Calculations on the band of the bend of OH bonded to Si (mixed with the Si-O stretch of OH bonded to Si; motion of the slab's own bonds; one mode per cell) at the reacting site before the step B-O-H* + Hf(NMe2)4 → B-O-Hf(NMe2)3* + HNMe2 (earlier: BCl3 binds at O-H and loses Cl as HCl, then H2O replaces the grafted group's Cl with OH, releasing HCl (twice)) on α-cristobalite SiO2(101) surface with 4.9 single silanol groups per nm² (slab model with a cell area of 1.6 nm²) with r²SCAN+rVV10 (remark: such values missed their lab check in r2SCAN+rVV10) yield a harmonic frequency ω of 884 cm^-1.
With r2SCAN, we obtain for a B dopant on a Si site paired with a Ga dopant on a Si site in 4H-silicon carbide (4H polytype, charge 0, C1 symmetry, local vibrational mode: the 2nd highest of 2, mostly of atoms other than the defect's B, in a phonon gap) (remark: its lab check passed, but had no case like this) a harmonic frequency ω of 691 cm^-1 and a harmonic LVM frequency for ¹⁰B instead of ¹¹B at the defect B site of 693 cm^-1.
With PBEsol, we obtain for the band of the O-H stretch of OH bonded to Si (5 modes per cell) at the reacting site before the step O-H* + MoO2Cl2 → O-MoO2Cl* + HCl on Si(111)–OH at 100% coverage of the Si atop sites (slab model with a cell area of 1.2 nm²) (remark: an idealized termination) an ω_harm (intensity-weighted mean) of 3664 cm^-1.
With PBEsol, we obtain for the band of the antisymmetric deformation of CH3 bonded to N (the higher in wavenumber of 2 such; 2 modes per cell) at the reacting site before the step NMe2* + H* → HNMe2 (earlier: HNMe2 dissociates at a bond to H) on Mo(110) with no preadsorbed species (slab model with a cell area of 1.1 nm²) (remark: such values missed their lab check in r2SCAN+rVV10) an ω_harm (intensity-weighted mean) of 1408 cm^-1.
With r²SCAN+rVV10, we obtain for the band of the Si-N stretch of NH bonded to two Si (mixed with the Si-N stretch of NH2 bonded to Si; one mode per cell) at the reacting site before the step N-H* + Hf(NMe2)4 → N-Hf(NMe2)3* + HNMe2 on amorphous Si3N4 surface carrying 4.3 × 10¹⁴ NH2/cm² and 4.3 × 10¹⁴ NH/cm² (slab model with a cell area of 1.2 nm²) (remark: such values missed their lab check in r2SCAN+rVV10; one small patch, and a learned potential made the glass) a harmonic frequency ω of 904 cm^-1.
With r²SCAN+rVV10, we obtain for the band of the symmetric N-C stretch of CH3 bonded to N (mixed with the rock of CH3 bonded to N; 3 modes per cell) at the reacting site after the step O-H* + Hf(NMe2)4 → O-Hf(NMe2)3* + HNMe2 on AlN(10-10) with 1 ML OH atop surface Al and 1 ML H atop surface N (one per site) (slab model with a cell area of 0.9 nm²) (remark: noisy force constants; the product may have lower forms) an ω_harm (intensity-weighted mean) of 969 cm^-1 and a ν̃_harm with H replaced by ²H of 832 cm^-1.
Calculations on the band of the antisymmetric Si-C stretch of CH3 bonded to Si (mixed with the rock of CH3 bonded to Si; one mode per cell) at the reacting site after the step S-H* + SiMe3(NMe2) → S-SiMe3* + HNMe2 on zinc-blende ZnS(110), with one H2S for each top Zn, a third of them split into SH and H (1.2 nm² cell) with rev-vdW-DF2 (remark: the product may have lower forms) yield a harmonic frequency ω of 690 cm^-1.
Calculations on an Al dopant on a La site in hexagonal lanthanum oxide (No. 164) (charge +1, C1 but nearly Cs symmetry, local vibrational mode: the 3rd highest of 4, mostly of atoms other than the defect's Al) with r2SCAN (remark: its lab check passed, but had no case like this) yield a harmonic frequency ω of 659 cm^-1.
With r²SCAN+rVV10, we obtain for a loss peak (mostly the O-H stretch of OH bonded to two Al; the higher in wavenumber of 2 such) in the infrared difference spectrum (after less before, reacting groups only, field normal to the surface, 20 cm-1 line width) of the step O-H* + HfBr4 → O-HfBr3* + HBr on hydroxyl-terminated α-Al2O3(0001) (15.3 μ-OH/nm²) (slab model with a cell area of 1.4 nm²) (remark: such values missed their lab check in r2SCAN+rVV10; the product may have lower forms) a harmonic frequency ω of 3865 cm^-1.
With r²SCAN+rVV10, we obtain for a loss peak (mostly the O-H stretch of OH bonded to Hf) in the infrared difference spectrum (after less before, reacting groups only, field normal to the surface, 20 cm-1 line width) of the step O-H* + SiCl4 → O-SiCl3* + HCl on hydroxylated (-111) surface of monoclinic HfO2 with 2.3 terminal OH/nm² and 2.3 bridging OH/nm² (slab model with a cell area of 1.3 nm²) (remark: such values missed their lab check in r2SCAN+rVV10; the product may have lower forms) a harmonic frequency ω of 3809 cm^-1.
With RPBE at r²SCAN's lattice, we obtain for a Ge dopant on a Ga site paired with F in an interstitial position in GaN (gallium nitride) (charge 0, Cs symmetry, local vibrational mode: the 3rd highest of 8 found about its light atoms, mostly of atoms other than the defect's F) (remark: further local modes may be missing) a harmonic frequency ω of 781 cm^-1.
Calculations on the band of the antisymmetric N-C stretch of CH bonded to two C and N (mixed with the rock of CH3 bonded to C; one mode per cell) at the reacting site after the step SiH3(NiPr2) → SiH3* + NiPr2* on Ru(0001) with no preadsorbed species (slab model with a cell area of 1.0 nm²) with rev-vdW-DF2 (remark: such values missed their lab check in r2SCAN+rVV10; the product may have lower forms) yield a harmonic frequency ω of 940 cm^-1.